Task: estimate the r²SCAN ΔSCF on r²SCAN+rVV10 geometries result for a surface Ga atom (bonded to 4 O, and to Cl of the adsorbate; 1.9 Å below the adsorbate-free surface's top heavy atom) beside intact adsorbed BCl3 on bare a-InGaZnO4 (at a coverage of 0.86/nm²) (remark: its lab check passed, but had no case like this; one small patch, and a learned potential made the glass; partly dissociated, with a bond stretched by over 18%; its calibration, in a metal, may not carry over; at best metastable, as a reacted form is lower).
Answer: Ga 2p3/2 core-level binding energy (CLBE, from the surface's pre-adsorption vacuum level, aligned to one measured peak) 1123.63 eV